First-principles data

| Compound | Space group | System | Method | Result |
|---|---|---|---|---|
| ScSiSe₃ | - | substitutional Ge on the Si site (Ge(Si)) in a sheet, 1/8 substitution | r²SCAN+D3(BJ) | ionization potential 6.46 eV |
| Sc3InN4 | Pmmn | Ti substituting for Sc (site 2 of 3), 1 in 12 | r²SCAN+rVV10 | energy of substitution 0.95 eV |
| tetragonal AgCu₇ | I4/mmm | (100) surface, 9.1 Å thick layer | DFT (LDA) | density of states within about 0.2 eV of the Fermi energy 0.279 states/eV per atom |
| tetragonal Pd₂Ni | I4/mmm | (100) surface, 6.8 Å thick layer | DFT-PBEsol | density of states within about 0.2 eV of the Fermi energy 1.701 states/eV per atom; DOS spin polarization near E_F -69.12 %; largest local magnetic moment (spin contribution) 0.978 μB |